First-principles data

Q: What does DFT (r2SCAN) give for heptascandium decachloride (Sc7Cl10) [C2/m]?
A: The elastic tensor component C11 is 22.8 GPa, the elastic tensor component C12 is 10.6 GPa, the elastic tensor component C13 is 9.0 GPa, the elastic tensor component C22 is 83.1 GPa, the elastic tensor component C23 is 12.9 GPa and the elastic tensor component C33 is 29.5 GPa.

Task: estimate the r2SCAN+rVV10 result for Sr3SeS2 [P-3m1].
Answer: elastic tensor component C11 94.6 GPa, elastic tensor component C12 25.9 GPa, elastic tensor component C13 34.5 GPa, elastic tensor component C33 86.0 GPa, elastic tensor component C44 43.2 GPa and elastic tensor component C14 12.1 GPa

Q: What does DFT (r2SCAN) give for Ti3ON [R3c]?
A: The elastic tensor component C11 is 417 GPa, the elastic tensor component C12 is 121 GPa, the elastic tensor component C13 is 148 GPa, the elastic tensor component C33 is 391 GPa, the elastic tensor component C44 is 109 GPa and the elastic tensor component C14 is -8.2 GPa.

Q: What does DFT (r2SCAN) give for Rh2HfGe [I4/mmm]?
A: The elastic tensor component C11 is 251 GPa, the elastic tensor component C12 is 217 GPa, the elastic tensor component C13 is 160 GPa, the elastic tensor component C33 is 318 GPa, the elastic tensor component C44 is 49.3 GPa and the elastic tensor component C66 is 162 GPa.

Task: estimate the DFT (r2SCAN) result for SrHfWO6 [P-31c].
Answer: elastic tensor component C11 239 GPa, elastic tensor component C12 124 GPa, elastic tensor component C13 55.1 GPa, elastic tensor component C33 95.4 GPa, elastic tensor component C44 39.1 GPa and elastic tensor component C15 16.1 GPa

Q: What does DFT (r2SCAN) give for Ti4WRu3 [P4/mmm]?
A: The elastic tensor component C11 is 389 GPa, the elastic tensor component C12 is 152 GPa, the elastic tensor component C13 is 134 GPa, the elastic tensor component C33 is 383 GPa, the elastic tensor component C44 is 90.6 GPa and the elastic tensor component C66 is 87.9 GPa.

Q: What does r2SCAN+rVV10 give for TmTe2 [P4/nmm]?
A: The elastic tensor component C11 is 101 GPa, the elastic tensor component C12 is 71.2 GPa, the elastic tensor component C13 is 32.8 GPa, the elastic tensor component C33 is 135 GPa, the elastic tensor component C44 is 29.0 GPa and the elastic tensor component C66 is 26.8 GPa.

Task: estimate the DFT (r2SCAN) result for kingstonite (Rh3S4) [C2/m].
Answer: elastic tensor component C46 -4.1 GPa

Q: What does DFT (r2SCAN) give for Ti5Sn3O [P63/mcm]?
A: The elastic tensor component C11 is 224 GPa, the elastic tensor component C12 is 92.8 GPa, the elastic tensor component C13 is 72.6 GPa, the elastic tensor component C33 is 241 GPa and the elastic tensor component C44 is 66.7 GPa.

Task: estimate the DFT (r2SCAN) result for Pd6AgZn [P4/mmm].
Answer: elastic tensor component C11 191 GPa, elastic tensor component C12 148 GPa, elastic tensor component C13 155 GPa, elastic tensor component C33 193 GPa, elastic tensor component C44 66.7 GPa and elastic tensor component C66 55.4 GPa

Task: estimate the DFT (r2SCAN) result for V4ZnC2S [P-6m2].
Answer: elastic tensor component C11 352 GPa, elastic tensor component C12 79.2 GPa, elastic tensor component C13 121 GPa, elastic tensor component C33 278 GPa and elastic tensor component C44 127 GPa

Q: What does r2SCAN+rVV10 give for BaAu2Bi2 [P21/m]?
A: The elastic tensor component C11 is 86.4 GPa, the elastic tensor component C12 is 51.2 GPa, the elastic tensor component C13 is 55.1 GPa, the elastic tensor component C22 is 82.9 GPa, the elastic tensor component C23 is 57.1 GPa and the elastic tensor component C33 is 79.5 GPa.